compound, symmetry, system, functional, calculated Eg (direct) [eV]
ZnGaNO, Pca21, -1.5% [100] uniaxial strain, mBJ, 2.711